Calculated properties

O hopping along C(for Si²⁺)-Ge(for Si³⁺)-O at a Si(001)/SiO2 interface, model B (entry 16: Si-Si 2.32 Å, Si-O-Si 138°) at +2.0% strain with charge +1
functional: PET-MAD (a learned potential)
formation energy E_f with respect to the atom in crystalline silicon and a host of the same charge: 0.122 eV
net energy change on hopping: 4.44 eV

P migration along Si²⁺-O-Si⁴⁺ at the Si(001)/SiO2 interface in the +1 charge state (model A, across site 27, Si-O-Si angle 161°)
functional: PET-MAD (a learned potential)
formation energy E_f with respect to the atom in crystalline silicon and a host of the same charge: 3.49 eV
energy barrier for the hop: 1.43 eV

O hopping along Si⁰-Si²⁺-O at a Si(001)/SiO2 interface, model B (entry 33: Si-Si 2.37 Å, Si-O-Si 143°) at +1.0% strain with charge +1
functional: PET-MAD (a learned potential)
formation energy E_f with respect to the atom in crystalline silicon and a host of the same charge: -1.29 eV
net energy change on hopping: 5.53 eV

Be hopping along Si¹⁺-O-Si⁴⁺ at a Si(110)/SiO2 interface, model C (across 10: Si-O-Si 135°) at +3.0% strain with charge +1
functional: HSE06 (VASP, on relaxed structures)
formation energy E_f with respect to the atom in crystalline silicon and a host of the same charge: -1.85 eV
energy barrier for the hop: 1.18 eV